nickel indium tin antimonide (Ni6In2SnSb) (P2), In-site Pb (site 2 of 2), 1 out of 6
functional: r²SCAN
a-axis lattice constant: 4.160 Å
b-axis lattice constant: 7.200 Å
unit-cell parameter c: 5.160 Å
average distance from the dopant site to its 8 nearest neighbors: 2.721 Å
volumetric strain based on volume per atom: 0.544 %

hafnium platinum nickel silicide (HfPt2NiSi4) (Pm)
functional: vdW-DF2
near-Fermi-level density of states (DOS, window half-width ≈ 0.4 eV): 0.358 states/eV per atom

scandium bismuth selenide (Sc4BiSe3) (Pmmm), neutral Se self-interstitial, relative to the pure elements, supercell of 32 atoms
functional: HSE06
remark: doubtful: it includes the strain energy of another functional's geometry
formation enthalpy: 1.0 eV

HfZr2 (P6/mmm), (10-10) surface, 17.1 Å film
functional: HSE06
computed band gap: 0.0 eV
experimental value: bulk HfZr2 (phase not stated): band gap 0 eV (a metal, no gap)